Formula	System	Theory	Remark	Defect contribution to the mean phonon scattering rate at 2 THz [ns⁻¹]	Defect contribution to the mean phonon scattering rate at 3 THz [ns⁻¹]	Defect contribution to the mean phonon scattering rate at 4 THz [ns⁻¹]	Defect contribution to the mean phonon scattering rate at 6 THz [ns⁻¹]	Defect contribution to the mean phonon scattering rate at 8 THz [ns⁻¹]	Defect contribution to the mean phonon scattering rate at 12 THz [ns⁻¹]
3C-silicon carbide	Nb atom occupying a Si lattice site, charge +1, no free-carrier scattering, 1e20 defects/cm³	PBEsol (partly with r2SCAN force constants) + T-matrix and Boltzmann transport	the same calculation in r2SCAN missed its lab check on dopants that give free carriers; the defect's scattering is probably a little low; from a small supercell, whose images affect the defect strongly	0.83	7.1	70	200	100	73